Computed values

crystal  symmetry  system  functional  remark  result
rhombohedral BaMg2V2O8  R-3, No. 148  at 600 kelvin  r2SCAN  -  third- to second-order force ratio F3/F2 in percent at classical thermal displacements 22; four-phonon percentage of the total scattering rate of heat-carrying phonons 17; Wigner coherence term as a percentage of total κL 29
trigonal SrCa2Se3  P-3m1, No. 164  -  r²SCAN and r²SCAN+rVV10  -  ion-clamped dielectric constant 4.99; lattice contribution to the static dielectric constant 5.61; refractive index 2.23; birefringence 0.002; optical reflectivity at photon energies below Eg 0.145; electronic dipole polarizability 22.3 Å³ per formula unit
rhombohedral CuRhF6  R-3, No. 148  1s core orbital of fluorine  HSE06  -  EB measured from E_VBM 679.99 eV
triclinic Li4As2O7  P-1, No. 2  holes in the valence band  HSE06 + spin-orbit coupling  The holes are so heavy that they may hop rather than move in bands, which the calculation assumes  peak thermoelectric power factor per relaxation time at room temperature 6.9 ×10¹⁰ W/(m K² s); peak thermoelectric power factor per relaxation time at 600 K 7.7 ×10¹⁰ W/(m K² s); peak thermoelectric power factor per relaxation time at 900 K 7.3 ×10¹⁰ W/(m K² s)